When anatase TiO2 with 2 N for O and 1 O vacancy in 8 formula units (lowest arrangement found, stress-free, space group C2/m) is calculated with r²SCAN+rVV10 (remark: not checked against measurements), the share of N in the valence band edge is 0.52, the share of O in the valence band edge is 0.39, the share of Ti in the valence band edge is 0.09 and the share of Ti in the conduction band edge is 0.97.